Calculated properties

When a B atom (in BCl2; bonded to 2 Cl, and to N of the surface) of reacted BCl3 (split into BCl2 (on N) and Cl (on Si)) on bare β-Si3N4(10-10) (coverage 0.76 per nm²) is calculated with r²SCAN ΔSCF on r²SCAN+rVV10 geometries (remark: not checked against measurements; other products may be lower), the B 1s XPS shift due to initial-state effects, relative to B with 3 bonded Cl neighbors in BCl3 vapor is -0.56 eV.